{"compound": "Pd5AgGe2", "space_group": "Immm", "method": "r²SCAN", "abs. cross section per particle volume (small sphere in water, 400–700 nm) [μm²/μm³]": 19, "abs. cross section per particle volume (small sphere in water, 700–1350 nm) [μm²/μm³]": 5.3}
{"compound": "YbCuBi", "space_group": "P63/mmc", "method": "r²SCAN", "abs. cross section per particle volume (small sphere in water, 400–700 nm) [μm²/μm³]": 13, "abs. cross section per particle volume (small sphere in water, 700–1350 nm) [μm²/μm³]": 4.0}
{"compound": "Ni9CuGe2", "space_group": "P4/mmm", "method": "r²SCAN", "abs. cross section per particle volume (small sphere in water, 400–700 nm) [μm²/μm³]": 17, "abs. cross section per particle volume (small sphere in water, 700–1350 nm) [μm²/μm³]": 3.2}
{"compound": "MgNiRh2", "space_group": "P4/mmm", "method": "r²SCAN", "abs. cross section per particle volume (small sphere in water, 400–700 nm) [μm²/μm³]": 15, "abs. cross section per particle volume (small sphere in water, 700–1350 nm) [μm²/μm³]": 3.0}